Simulation summary

G0W0@ωB97X-D3(BJ)//ωB97X-D3(BJ) run on gaseous WO2, name: tungsten dioxide (remark: not checked against measurements; spin-contaminated) finished: vertical ionization energy from occupied level 1 (counted from the HOMO, degenerate levels as one) = 8.9 eV, vertical ionization energy from occupied level 2 (counted from the HOMO, degenerate levels as one) = 11.8 eV, vertical ionization energy from occupied level 3 (counted from the HOMO, degenerate levels as one) = 13.2 eV, vertical ionization energy from occupied level 4 (counted from the HOMO, degenerate levels as one) = 13.7 eV, vertical ionization energy from occupied level 5 (counted from the HOMO, degenerate levels as one) = 14.4 eV, vertical ionization energy from occupied level 6 (counted from the HOMO, degenerate levels as one) = 14.8 eV
G0W0@ωB97X-D3(BJ)//ωB97X-D3(BJ) run on gaseous TiI2, name: titanium diiodide (remark: not checked against measurements) finished: vertical ionization energy from occupied level 1 (counted from the HOMO, degenerate levels as one) = 8.6 eV, vertical ionization energy from occupied level 2 (counted from the HOMO, degenerate levels as one) = 9.7 eV, vertical ionization energy from occupied level 3 (counted from the HOMO, degenerate levels as one) = 10.0 eV, vertical ionization energy from occupied level 4 (counted from the HOMO, degenerate levels as one) = 10.2 eV, vertical ionization energy from occupied level 5 (counted from the HOMO, degenerate levels as one) = 10.4 eV, vertical ionization energy from occupied level 6 (counted from the HOMO, degenerate levels as one) = 11.5 eV
G0W0@ωB97X-D3(BJ)//ωB97X-D3(BJ) run on gaseous HfCl2(OH), name: dichloro(hydroxo)hafnium (remark: not checked against measurements) finished: vertical ionization energy from occupied level 1 (counted from the HOMO, degenerate levels as one) = 7.5 eV, vertical ionization energy from occupied level 2 (counted from the HOMO, degenerate levels as one) = 11.9 eV, vertical ionization energy from occupied level 3 (counted from the HOMO, degenerate levels as one) = 12.2 eV, vertical ionization energy from occupied level 4 (counted from the HOMO, degenerate levels as one) = 12.5 eV, vertical ionization energy from occupied level 5 (counted from the HOMO, degenerate levels as one) = 13.0 eV, vertical ionization energy from occupied level 6 (counted from the HOMO, degenerate levels as one) = 13.4 eV
G0W0@ωB97X-D3(BJ)//ωB97X-D3(BJ) run on gaseous Zr(NMe2)(OH), name: (dimethylamido)(hydroxo)zirconium (remark: not checked against measurements; a ground state's spin is unsure; spin-contaminated) finished: vertical ionization energy from occupied level 1 (counted from the HOMO, degenerate levels as one) = 5.8 eV, vertical ionization energy from occupied level 2 (counted from the HOMO, degenerate levels as one) = 6.0 eV, vertical ionization energy from occupied level 3 (counted from the HOMO, degenerate levels as one) = 8.8 eV, vertical ionization energy from occupied level 4 (counted from the HOMO, degenerate levels as one) = 11.2 eV, vertical ionization energy from occupied level 5 (counted from the HOMO, degenerate levels as one) = 11.9 eV, vertical ionization energy from occupied level 6 (counted from the HOMO, degenerate levels as one) = 12.1 eV
G0W0@ωB97X-D3(BJ)//ωB97X-D3(BJ) run on gaseous Co(NH2)(cod), name: amido(1,5-cyclooctadiene)cobalt (remark: not checked against measurements) finished: vertical ionization energy from occupied level 1 (counted from the HOMO, degenerate levels as one) = 6.8 eV, vertical ionization energy from occupied level 2 (counted from the HOMO, degenerate levels as one) = 7.0 eV, vertical ionization energy from occupied level 3 (counted from the HOMO, degenerate levels as one) = 7.2 eV, vertical ionization energy from occupied level 4 (counted from the HOMO, degenerate levels as one) = 7.3 eV, vertical ionization energy from occupied level 5 (counted from the HOMO, degenerate levels as one) = 7.7 eV, vertical ionization energy from occupied level 6 (counted from the HOMO, degenerate levels as one) = 8.0 eV
G0W0@ωB97X-D3(BJ)//ωB97X-D3(BJ) run on gaseous ZrCl2(OMe), name: dichloro(methoxo)zirconium (remark: not checked against measurements) finished: vertical ionization energy from occupied level 1 (counted from the HOMO, degenerate levels as one) = 7.4 eV, vertical ionization energy from occupied level 2 (counted from the HOMO, degenerate levels as one) = 11.4 eV, vertical ionization energy from occupied level 3 (counted from the HOMO, degenerate levels as one) = 11.7 eV, vertical ionization energy from occupied level 4 (counted from the HOMO, degenerate levels as one) = 12.0 eV, vertical ionization energy from occupied level 5 (counted from the HOMO, degenerate levels as one) = 12.0 eV, vertical ionization energy from occupied level 6 (counted from the HOMO, degenerate levels as one) = 12.8 eV
G0W0@ωB97X-D3(BJ)//ωB97X-D3(BJ) run on gaseous GaMe(iBu), name: isobutyl(methyl)gallium (remark: not checked against measurements) finished: vertical ionization energy from occupied level 1 (counted from the HOMO, degenerate levels as one) = 6.9 eV, vertical ionization energy from occupied level 2 (counted from the HOMO, degenerate levels as one) = 9.1 eV, vertical ionization energy from occupied level 3 (counted from the HOMO, degenerate levels as one) = 9.7 eV, vertical ionization energy from occupied level 4 (counted from the HOMO, degenerate levels as one) = 11.7 eV, vertical ionization energy from occupied level 5 (counted from the HOMO, degenerate levels as one) = 12.2 eV, vertical ionization energy from occupied level 6 (counted from the HOMO, degenerate levels as one) = 12.9 eV
G0W0@ωB97X-D3(BJ)//ωB97X-D3(BJ) run on gaseous CF3CH2, name: 2,2,2-trifluoroethyl radical (remark: not checked against measurements) finished: vertical ionization energy from occupied level 1 (counted from the HOMO, degenerate levels as one) = 10.8 eV, vertical ionization energy from occupied level 2 (counted from the HOMO, degenerate levels as one) = 14.4 eV, vertical ionization energy from occupied level 3 (counted from the HOMO, degenerate levels as one) = 14.8 eV, vertical ionization energy from occupied level 4 (counted from the HOMO, degenerate levels as one) = 15.3 eV, vertical ionization energy from occupied level 5 (counted from the HOMO, degenerate levels as one) = 15.5 eV, vertical ionization energy from occupied level 6 (counted from the HOMO, degenerate levels as one) = 15.8 eV
G0W0@ωB97X-D3(BJ)//ωB97X-D3(BJ) run on gaseous SiCl2(CO), name: carbonyldichlorosilicon finished: vertical ionization energy from occupied level 1 (counted from the HOMO, degenerate levels as one) = 9.7 eV, vertical ionization energy from occupied level 2 (counted from the HOMO, degenerate levels as one) = 11.5 eV, vertical ionization energy from occupied level 3 (counted from the HOMO, degenerate levels as one) = 12.0 eV, vertical ionization energy from occupied level 4 (counted from the HOMO, degenerate levels as one) = 12.4 eV, vertical ionization energy from occupied level 5 (counted from the HOMO, degenerate levels as one) = 13.0 eV, vertical ionization energy from occupied level 6 (counted from the HOMO, degenerate levels as one) = 13.9 eV
G0W0@ωB97X-D3(BJ)//ωB97X-D3(BJ) run on gaseous ZnMe(NHMe), name: methyl(methylamido)zinc finished: vertical ionization energy from occupied level 1 (counted from the HOMO, degenerate levels as one) = 8.3 eV
G0W0@ωB97X-D3(BJ)//ωB97X-D3(BJ) run on gaseous Ru(EtCp)Me(CO)2, name: dicarbonyl(ethylcyclopentadienyl)(methyl)ruthenium (remark: not checked against measurements) finished: vertical ionization energy from occupied level 1 (counted from the HOMO, degenerate levels as one) = 8.2 eV, vertical ionization energy from occupied level 2 (counted from the HOMO, degenerate levels as one) = 8.2 eV, vertical ionization energy from occupied level 3 (counted from the HOMO, degenerate levels as one) = 8.9 eV, vertical ionization energy from occupied level 4 (counted from the HOMO, degenerate levels as one) = 9.5 eV, vertical ionization energy from occupied level 5 (counted from the HOMO, degenerate levels as one) = 9.9 eV, vertical ionization energy from occupied level 6 (counted from the HOMO, degenerate levels as one) = 10.4 eV
G0W0@ωB97X-D3(BJ)//ωB97X-D3(BJ) run on gaseous V(O)Et3, name: triethyloxovanadium (remark: not checked against measurements) finished: vertical ionization energy from occupied level 1 (counted from the HOMO, degenerate levels as one) = 9.6 eV, vertical ionization energy from occupied level 2 (counted from the HOMO, degenerate levels as one) = 9.8 eV, vertical ionization energy from occupied level 3 (counted from the HOMO, degenerate levels as one) = 11.9 eV, vertical ionization energy from occupied level 4 (counted from the HOMO, degenerate levels as one) = 12.4 eV, vertical ionization energy from occupied level 5 (counted from the HOMO, degenerate levels as one) = 12.5 eV, vertical ionization energy from occupied level 6 (counted from the HOMO, degenerate levels as one) = 12.8 eV
G0W0@ωB97X-D3(BJ)//ωB97X-D3(BJ) run on gaseous MoCl4(OMe), name: tetrachloro(methoxo)molybdenum (remark: not checked against measurements) finished: vertical ionization energy from occupied level 1 (counted from the HOMO, degenerate levels as one) = 9.2 eV, vertical ionization energy from occupied level 2 (counted from the HOMO, degenerate levels as one) = 10.5 eV, vertical ionization energy from occupied level 3 (counted from the HOMO, degenerate levels as one) = 10.9 eV, vertical ionization energy from occupied level 4 (counted from the HOMO, degenerate levels as one) = 11.2 eV, vertical ionization energy from occupied level 5 (counted from the HOMO, degenerate levels as one) = 11.4 eV, vertical ionization energy from occupied level 6 (counted from the HOMO, degenerate levels as one) = 11.5 eV
G0W0@ωB97X-D3(BJ)//ωB97X-D3(BJ) run on gaseous cyclohexanone finished: vertical ionization energy from occupied level 1 (counted from the HOMO, degenerate levels as one) = 9.5 eV, vertical ionization energy from occupied level 2 (counted from the HOMO, degenerate levels as one) = 11.9 eV, vertical ionization energy from occupied level 3 (counted from the HOMO, degenerate levels as one) = 12.2 eV, vertical ionization energy from occupied level 4 (counted from the HOMO, degenerate levels as one) = 12.9 eV, vertical ionization energy from occupied level 5 (counted from the HOMO, degenerate levels as one) = 13.0 eV, vertical ionization energy from occupied level 6 (counted from the HOMO, degenerate levels as one) = 13.9 eV
G0W0@ωB97X-D3(BJ)//ωB97X-D3(BJ) run on gaseous WCp(CO)2(NO), name: dicarbonyl(cyclopentadienyl)(nitrosyl)tungsten (remark: not checked against measurements) finished: vertical ionization energy from occupied level 1 (counted from the HOMO, degenerate levels as one) = 7.7 eV, vertical ionization energy from occupied level 2 (counted from the HOMO, degenerate levels as one) = 8.1 eV, vertical ionization energy from occupied level 3 (counted from the HOMO, degenerate levels as one) = 8.3 eV, vertical ionization energy from occupied level 4 (counted from the HOMO, degenerate levels as one) = 10.2 eV, vertical ionization energy from occupied level 5 (counted from the HOMO, degenerate levels as one) = 13.8 eV, vertical ionization energy from occupied level 6 (counted from the HOMO, degenerate levels as one) = 14.0 eV
G0W0@ωB97X-D3(BJ)//ωB97X-D3(BJ) run on gaseous Ge(SiCl3)Cl3, name: trichloro(trichlorosilyl)germane finished: vertical ionization energy from occupied level 1 (counted from the HOMO, degenerate levels as one) = 11.0 eV, vertical ionization energy from occupied level 2 (counted from the HOMO, degenerate levels as one) = 12.0 eV, vertical ionization energy from occupied level 3 (counted from the HOMO, degenerate levels as one) = 12.5 eV, vertical ionization energy from occupied level 4 (counted from the HOMO, degenerate levels as one) = 12.8 eV, vertical ionization energy from occupied level 5 (counted from the HOMO, degenerate levels as one) = 13.1 eV, vertical ionization energy from occupied level 6 (counted from the HOMO, degenerate levels as one) = 13.4 eV